DFT results

r2SCAN+rVV10 with PBEsol's Born charges and ε∞ run on Ruddlesden-Popper Sr₄Ti₃O₁₀ with Ti-site Hf substitution (x = 2/2 per formula unit), lowest-energy arrangement found, stress-free, space group P21/c, axes of the ideal Ruddlesden-Popper cell with a ≤ b, single domain at 0 K, clamped strain (remark: this method missed its lab check; the Ruddlesden-Popper cell can't hold tilts that may lower it; a very soft mode makes the permittivity uncertain along one axis; functionals disagree over twofold along one direction; its symmetry isn't settled) finished: lowest eigenvalue of ε(0) = 26.1, principal static dielectric constant ε_2 (ε_1 ≤ ε_2 ≤ ε_3) = 570, maximum principal static relative permittivity = 600
HSE06 run on ceria (ceric oxide) (space group #225), interstitial gold (Auᵢ) finished: d_min(Au–O), q = +5 = 2.02 Å, d_min(Au–O), q = +3 = 2.01 Å, d_min(Au–O), q = +1 = 2.43 Å, d_min(Au–O), q = 0 = 2.44 Å
r2SCAN+rVV10//rev-vdW-DF2 run on MoCl₅(ads) on Al-precovered Mo(110) with an Al areal density of 14.3 × 10^14 cm⁻², 1.12 nm² surface supercell (remark: the same calculation in rev-vdW-DF2 missed its lab check on clean surfaces; it may split as it lands; an adsorbed state may be short-lived) finished: ΔΔE_ads vs. clean surface (positive = weaker binding) = 2.14 eV
harmonic transition-state theory on optB88-vdW//rev-vdW-DF2 run on surface reaction Ru(acac)3(ads) → Ru(acac)2(ads) + acac(ads) on Ru(0001) at an initial O coverage of 5.0 nm⁻², 1.59 nm² cell, acac: acetylacetonate (remark: the same calculation in rev-vdW-DF2 missed its lab check on clean surfaces' barriers; the barrier may be far too high, as the path may not begin at the reactant's lowest pose; any barrier to entering the layer is left out; DFT didn't follow the whole path; may be too fast, as any rise to the separated fragments isn't counted) finished: log₁₀ of the reaction probability per gas-surface collision at 300 °C, without blocking by the layer = 0.0
PBEsol on HSE06 geometries run on (0001) GaN capped with Al₂O₃, interstitial H (charge +1; 5.3 Å into the amorphous Al2O3 from the interface at the N face (000-1) of GaN; nearest its centre are H at 0.0 Å, O at 1.0 Å and O at 1.7 Å) in a stack (remark: atoms' shifts narrowly missed their lab check; one small model of the interface; the glass has partly ordered; includes a wider rearrangement of the stack) finished: defect-induced O 1s core-level binding-energy shift without final-state effects, for an individual atom 1.0 Å from the defect centre = 1.73 eV, defect-induced O 1s core-level binding-energy shift without final-state effects, for an individual atom 1.7 Å from the defect centre = 0.72 eV, defect-induced Al 2p XPS binding energy shift in the initial-state approximation for the one atom of the lower-valued of 2 types located 2.3 Å from the center of the defect = 0.11 eV, initial-state contribution to the defect-induced Al 2p binding-energy shift ΔE_B of an individual atom 2.3 Å from the defect center (algebraically higher of 2 distinct shifts at that distance) = 0.39 eV, defect-induced O 1s core-level binding-energy shift without final-state effects, for an individual atom 2.4 Å from the defect centre = 0.51 eV, defect-induced Al 2p core-level binding-energy shift without final-state effects, for an individual atom 2.4 Å from the defect centre = 0.68 eV
HSE06-D3(BJ)//r2SCAN+rVV10 with a ωB97M-V cluster correction run on α-quartz SiO₂(101̄0) with 7.6 vicinal silanols per nm², etch step (*O)3SiF + HF(g) + NH3(g) → (*O)2SiF2 + *OH + NH3(g) (HF breaking the Si-O back bond, with NH3 as the proton's relay), 1.31 nm² supercell (remark: r2SCAN+rVV10 missed its lab check on barriers; a higher saddle may lie on the way; a proton is already shared or passed in the adsorbed state; the reference surface relaxed to a lower form) finished: intrinsic activation barrier (referenced to the adsorbed reactants) = 1.86 eV
HSE06 ΔSCF on r2SCAN geometries run on sapphire (aluminum(III) oxide), pair made of a lanthanum atom occupying an aluminum lattice site and a zinc atom occupying an aluminum lattice site (La_Al–Zn_Al), charge -1, atom: Zn with 6 O at 1.91 to 2.27 Å, part of the defect (remark: such values missed their lab check, which had only other elements) finished: Zn 2p binding energy minus that of zinc substituting for aluminum in charge state -1 = 0.13 eV
r2SCAN-D4/SMD//B3LYP-D4 run on Si-O bond cleavage of cluster Si(CF₃)(OH)₂-OSiH₃ (modelling a low-k film or a silane monolayer) by aqueous HF with H₃O⁺, 3 extra explicit H2O, [preassociated etchant] = 1 M, associative mechanism (remark: this method missed its lab check) finished: Gibbs free energy of the reactant complex relative to the separated reactants at 25 °C = 21.1 kJ/mol, Gibbs free energy of the first transition state (Si-F bond formation and H transfer) relative to the separated reactants at 25 °C = 37.6 kJ/mol, Gibbs free energy of the first intermediate (adduct) relative to the separated reactants at 25 °C = 18.8 kJ/mol, relative free energy at 25 °C of the adduct formed as the second intermediate, with the sum of the isolated reactants set to zero = 29.6 kJ/mol, G(TS3, Si-O breaking) − ΣG(isolated reactants) at 25 °C = 34.3 kJ/mol, Gibbs free energy of the product complex relative to the separated reactants at 25 °C = 16.6 kJ/mol